{"formula": "MgCr2As2", "sg": "P42/nmc", "xc": "r²SCAN+rVV10", "formation energy [eV per atom]": -0.24}
{"formula": "Ga3Br5", "sg": "R3", "xc": "r²SCAN+rVV10", "formation energy [eV per atom]": -0.73}
{"formula": "Ag2MnSe3S", "sg": "P21/c", "xc": "r²SCAN+rVV10", "formation energy [eV per atom]": -0.34}
{"formula": "Mn2Hf3MoN3", "sg": "Cmme", "xc": "r2SCAN", "formation energy [eV per atom]": -1.21}
{"formula": "Be2SiSe4", "sg": "I-4", "xc": "r²SCAN+rVV10", "formation energy [eV per atom]": -0.71}
{"formula": "YFe2RuB2", "sg": "R-3m", "xc": "r2SCAN", "formation energy [eV per atom]": -0.35}
{"formula": "MnFe5Ge2", "sg": "I4/mmm", "xc": "r2SCAN", "formation energy [eV per atom]": -0.08}
{"formula": "Ti2RuSi", "sg": "R-3m", "xc": "r2SCAN", "formation energy [eV per atom]": -0.64}
{"formula": "ZrSe4", "sg": "P21/m", "xc": "r²SCAN+rVV10", "formation energy [eV per atom]": -0.96}
{"formula": "LaGa3O6", "sg": "P21/c", "xc": "r2SCAN", "formation energy [eV per atom]": -2.46}
{"formula": "Li5BiO", "sg": "Pna21", "xc": "r2SCAN", "formation energy [eV per atom]": -1.19}
{"formula": "V2MoSe6", "sg": "P63/mmc", "xc": "r²SCAN+rVV10", "formation energy [eV per atom]": -0.82}